Computed values

crystal, case, theory, remark, result
isolated system of one neutral helium atom and one neutral silver atom, "lowest electronic state found, relative to the separate atoms", scalar-relativistic Hartree-Fock, not checked against measurements, interaction energy (0.07 Å apart) 10980.7 eV; interaction energy (0.1 Å apart) 6374.8 eV; interaction energy (0.125 Å apart) 4396.3 eV; interaction energy (0.15 Å apart) 3189.3 eV; interaction energy (0.2 Å apart) 1881.8 eV; interaction energy (0.25 Å apart) 1224.2 eV
isolated system of one neutral neon atom and one neutral iodine atom, "lowest electronic state found, the interaction energy over the bare nuclei's repulsion", scalar-relativistic r2SCAN, not checked against measurements, screening function (1.1 Å apart) 0.00832; screening function (1.2 Å apart) 0.00589; screening function (1.3 Å apart) 0.00425; screening function (1.4 Å apart) 0.00313; screening function (1.5 Å apart) 0.00234; screening function (1.6 Å apart) 0.00176